Simulation summary

ordered KTa0.5Nb0.5O3 (Fm-3m, No. 225) by MS2 (remark: doubtful: it includes the strain energy of another functional's geometry) => energy relative to the composition-weighted average of KTaO3 and KNbO3 in their Pm-3m forms 0.200 meV per atom